Compound	Symmetry	Method	Average nearest-neighbor distance at the 4-coordinate Ge site [angstrom]
ordered Ge0.125Si0.875	Cm	DFT (r2SCAN)	2.392